Computed values

Np3Ir2Ga9 (Immm) was studied in DFT (r2SCAN), where its magnetic moment equals 0.27 μB/atom.

Within DFT (r2SCAN), GdV(BO<sub>3</sub>)<sub>2</sub> (R-3) is found to have a magnetic moment of 0.00 μB/atom.